First-principles data

crystal  space group  theory  shear modulus [GPa]  Young's modulus [GPa]
orthorhombic Ge11Ir5O32  Pmm2  r²SCAN  122  317